gas-phase ligand exchange between Pt(CH2CHCH2)2 and BH3 to form PtH(CH2CHCH2) and BH2CH2CHCH2 was studied in transition-state theory with Eckart tunneling on r2SCAN-D4//ωB97X-D3(BJ) (remark: not checked against measurements), where its log10 of the high-pressure-limit rate constant (cm³ molecule⁻¹ s⁻¹) at 100 °C equals -18.1, its log10 of the high-pressure-limit rate constant (cm³ molecule⁻¹ s⁻¹) at 200 °C equals -15.6, its log10 of the high-pressure-limit rate constant (cm³ molecule⁻¹ s⁻¹) at 300 °C equals -14.0 and its log10 of the high-pressure-limit rate constant (cm³ molecule⁻¹ s⁻¹) at 400 °C equals -13.3. the protonolysis reaction TiF4(g) + CH3CH2OH(g) → Ti(CH3CH2O)F3(g) + HF(g) was studied in transition-state theory with Eckart tunneling on PW6B95-D3(BJ)//ωB97X-D3(BJ) (remark: the same calculation in ωB97M-V missed its lab check on rates), where its log10 of the high-pressure-limit rate constant (cm³ molecule⁻¹ s⁻¹) at 100 °C equals -16.9, its log10 of the high-pressure-limit rate constant (cm³ molecule⁻¹ s⁻¹) at 200 °C equals -16.3, its log10 of the high-pressure-limit rate constant (cm³ molecule⁻¹ s⁻¹) at 300 °C equals -15.9 and its log10 of the high-pressure-limit rate constant (cm³ molecule⁻¹ s⁻¹) at 400 °C equals -15.7.